Computed values

Task: estimate the DFT (r2SCAN) result for Mg2PdAu5 (Pbam).
Answer: volume per atom 16.8 Å^3/atom

Task: estimate the DFT (r2SCAN) result for SrCu4Sb2 (P4_2/mnm).
Answer: volume per atom 19.1 Å^3/atom

Q: What does DFT (r2SCAN) give for TaW3Mo4 (Pmmm)?
A: The volume per atom is 16.0 Å^3/atom.

Q: What does DFT (r2SCAN) give for MgHf2Zr2 (C2/c)?
A: The volume per atom is 22.5 Å^3/atom.

Task: estimate the DFT (r2SCAN) result for ZrNbMn4 (C2/m).
Answer: volume per atom 15.6 Å^3/atom

Task: estimate the r2SCAN+rVV10 result for Tl3Pu2ZrS6 (C2/m).
Answer: volume per atom 25.5 Å^3/atom

Task: estimate the r2SCAN+rVV10 result for NaPdH2F8 (P-1).
Answer: volume per atom 11.7 Å^3/atom

Task: estimate the r2SCAN+rVV10 result for C14H10N2Se (C2/c).
Answer: volume per atom 9.9 Å^3/atom

Q: What does DFT (r2SCAN) give for Nb4ZnGa (P4/mcc)?
A: The volume per atom is 16.9 Å^3/atom.

Q: What does DFT (r2SCAN) give for Na4Cd3PaO8 (R-3m)?
A: The volume per atom is 13.3 Å^3/atom.

Q: What does DFT (r2SCAN) give for Li4PmHo3Se8 (R-3m)?
A: The volume per atom is 23.3 Å^3/atom.

Q: What does DFT (r2SCAN) give for Ir2Zn5 (C2/c)?
A: The volume per atom is 14.0 Å^3/atom.

Task: estimate the r2SCAN+rVV10 result for Rb3KW2S8 (P-3m1).
Answer: volume per atom 31.7 Å^3/atom

Q: What does DFT (r2SCAN) give for Y4ZnSn3 (Pmm2)?
A: The volume per atom is 26.8 Å^3/atom.

Task: estimate the DFT (r2SCAN) result for Ni6Pt5Ga (Immm).
Answer: volume per atom 12.9 Å^3/atom

Task: estimate the r2SCAN+rVV10 result for C16H24Br2N4O2S2 (P-1).
Answer: volume per atom 9.9 Å^3/atom

Task: estimate the DFT (r2SCAN) result for LiHfPtIn (F-43m).
Answer: volume per atom 16.9 Å^3/atom

Task: estimate the DFT (r2SCAN) result for La6RhAu2 (P2_1/c).
Answer: volume per atom 32.3 Å^3/atom

Task: estimate the r2SCAN+U result for VMoO2 (Pc).
Answer: volume per atom 12.6 Å^3/atom

Q: What does DFT (r2SCAN) give for Y2Ni4Al3 (Cmce)?
A: The volume per atom is 15.7 Å^3/atom.

Q: What does DFT (r2SCAN) give for La3RhPd (P-1)?
A: The volume per atom is 29.0 Å^3/atom.

Q: What does r2SCAN+rVV10 give for C13H11FO4 (P-1)?
A: The volume per atom is 9.3 Å^3/atom.

Q: What does DFT (r2SCAN) give for CoNb4Se8 (P63/mmc)?
A: The volume per atom is 20.4 Å^3/atom.

Task: estimate the DFT (r2SCAN) result for LaHfNi2Al4 (Amm2).
Answer: volume per atom 17.3 Å^3/atom

Task: estimate the r2SCAN+U+rVV10 result for CsNiScBr6 (P312).
Answer: volume per atom 35.2 Å^3/atom

Q: What does r2SCAN+rVV10 give for CsIn4Br5 (I4/mmm)?
A: The volume per atom is 37.8 Å^3/atom.

Q: What does DFT (r2SCAN) give for CaSc3Ag4 (P4/mmm)?
A: The volume per atom is 20.9 Å^3/atom.

Task: estimate the r2SCAN+rVV10 result for KUOS2 (P2_1/m).
Answer: volume per atom 24.8 Å^3/atom

Q: What does DFT (r2SCAN) give for Sr3CaNp2N6 (C2/m)?
A: The volume per atom is 16.4 Å^3/atom.

Task: estimate the r2SCAN+rVV10 result for KBiCuCl5 (C2/c).
Answer: volume per atom 28.1 Å^3/atom

Task: estimate the DFT (r2SCAN) result for La2Rh5Zn12 (R-3m).
Answer: volume per atom 16.3 Å^3/atom

Q: What does DFT (r2SCAN) give for BaLaPd4In2 (P-6m2)?
A: The volume per atom is 24.0 Å^3/atom.